Calculated properties

amorphous InGaZnO4 (cooled at 3 K/ps), O atom (bonded to 1 Ga and 2 Zn; 3.60 Å from the defect) at an O vacancy holding one H (charge +1; as H on metal; the missing O was bonded to 3 In and 1 Zn; nearest metals In at 2.1 Å, In at 2.1 Å, In at 2.5 Å, Zn at 2.7 Å and Ga at 3.1 Å) / r²SCAN (remark: such values missed their lab check; a learned potential made the glass) / quadrupole coupling C_Q of ¹⁷O: 5.07 MHz / field-gradient asymmetry η: 0.48